DFT results

1. Zr8TaW (space group P-1): DFT-PBEsol average distance between Ta and its 8 nearest neighbours 2.911 angstrom